At the DFT (PBEsol) level, a neutral Pd vacancy in BaSrPd2Zn2 (space group P-3m1) (24-atom cell, from the pure elements) shows a formation energy of 1.4 eV. At the BEEF-vdW level, a neutral vacancy on the Sb sublattice in Sr<sub>2</sub>SbSnAs (space group P-1, #2) (30-atom cell, chemical potentials of the pure elements) (remark: doubtful: it includes the strain energy of another functional's geometry) shows a formation energy of 1.3 eV. At the r2SCAN meta-GGA level, a neutral Al vacancy (next to 6 Al, 3 Cu and 3 Ni) in Ni2CuAl2 (space group R3m) (35-atom cell, from the pure elements) shows a formation energy of 1.4 eV. At the MS0 level, neutral O at an interstitial site in V<sub>6</sub>Ge<sub>2</sub>P (space group P31m, #157) (27-atom cell, chemical potentials of the pure elements) (remark: doubtful: it includes the strain energy of another functional's geometry) shows a formation energy of -2.2 eV. According to MS-PBEl, neutral antisite Ti on the Ta sublattice in Mo<sub>4</sub>NbTa<sub>2</sub>Ti (space group R-3m, #166) (32-atom cell, chemical potentials of the pure elements) (remark: doubtful: it includes the strain energy of another functional's geometry) has a formation energy of 0.4 eV. According to PET-OMAD-S (machine-learned potential), a neutral vacancy on the S sublattice (site 1 of 3) in W<sub>3</sub>NbS<sub>6</sub>Se<sub>2</sub> (space group P-6m2, #187) (36-atom cell, chemical potentials of the pure elements) (remark: doubtful: it includes the strain energy of another functional's geometry) has a formation energy of 3.5 eV. According to r2SCAN+SOC, neutral antisite Pd on the Ge sublattice in Pd<sub>4</sub>Ge (space group Cmmm, #65) (30-atom cell, Ge-rich growth conditions) (remark: doubtful: it includes the strain energy of another functional's geometry) has a formation energy of 3.4 eV. According to r2SCAN meta-GGA, a neutral vacancy on the Zr sublattice (site 3 of 3) in Ga<sub>6</sub>Zr<sub>10</sub>N (space group P-31m, #162) (34-atom cell, chemical potentials of the pure elements) has a formation energy of 3.7 eV. At the HSE06 hybrid DFT level, neutral antisite Sb on the P sublattice in ordered AlP<sub>0.2</sub>Sb<sub>0.8</sub> (space group Imm2, #44) (70-atom cell, chemical potentials of the pure elements) (remark: doubtful: it includes the strain energy of another functional's geometry) shows a formation energy of 0.6 eV. At the r2SCAN+SOC level, a neutral vacancy on the Sn sublattice in Sn<sub>2</sub>Tl<sub>2</sub>S<sub>3</sub> (space group C2/c, #15) (28-atom cell, chemical potentials of the pure elements) (remark: doubtful: it includes the strain energy of another functional's geometry) shows a formation energy of 1.4 eV. At the r2SCAN+SOC level, a neutral N vacancy (site 1 of 3) in Nb5WC3N3 (space group P3m1) (48-atom cell, from the pure elements) shows a formation energy of 3.8 eV. According to DFT-LDA, a neutral vacancy on the Te sublattice in TeO<sub>3</sub> (space group P6<sub>3</sub>22, #182) (48-atom cell, O-rich growth conditions) (remark: doubtful: it includes the strain energy of another functional's geometry) has a formation energy of 8.8 eV. At the MS1 level, a neutral vacancy on the Fr sublattice (6-fold site) in IrFr<sub>4</sub>O<sub>4</sub> (space group C2/m, #12) (36-atom cell, chemical potentials of the pure elements) (remark: not the ground state; doubtful: it includes the strain energy of another functional's geometry) shows a formation energy of 1.3 eV. At the PET-MAD-S 1.6 (machine-learned potential) level, neutral H at an interstitial site in Y<sub>8</sub>P<sub>3</sub>S<sub>4</sub> (space group C2/m, #12) (30-atom cell, chemical potentials of the pure elements) shows a formation energy of -0.2 eV. According to r2SCAN+D3(BJ)-ATM, a neutral V vacancy in V2MoAu (space group P4/mmm) (32-atom cell, from the pure elements) has a formation energy of 1.9 eV. At the LAK level, neutral antisite Te on the Se sublattice (next to 6 Pb) in SnPb<sub>3</sub>Se<sub>2</sub>Te<sub>2</sub> (space group R3m, #160) (32-atom cell, chemical potentials of the pure elements) (remark: doubtful: it includes the strain energy of another functional's geometry) shows a formation energy of 0.7 eV.